DFT results

hexagonal ClHMg in P63/mmc, No. 194 (+0.75% biaxial strain in the (11-20) plane) was studied in LDA, where its electron effective mass m* equals 0.38 m_e. rhombohedral Cl2GeSc2 in R-3m, No. 166 (on the lattice of Y2GeCl2) was studied in rev-vdW-DF2, where its harmonic mean of the directional hole effective masses equals 0.542 m_e. Within HSE06, tetragonal Ge4N8PbSi in I-4, No. 82 is found to have an atomic volume of 12 Å3/atom. Within PET-OMat-S (machine-learned potential), triclinic Ag3Au4CdIn in P1, No. 1 is found to have an atomic volume of 19 Å3/atom.